First-principles data

r²SCAN predicts that diamond-cubic Ge has a sum of infrared (IR) band intensities of 0.00 km/mol.
r2SCAN+U and HSE06 predicts that orthorhombic BiFeO3 has a sum of infrared (IR) band intensities of 6544 km/mol and a wavenumber of the highest-lying longitudinal polar phonon of 595 cm-1.
r²SCAN gives SrTiO3 [P4mm] a sum of infrared (IR) band intensities of 10193 km/mol and a wavenumber of the highest-lying longitudinal polar phonon of 781 cm-1.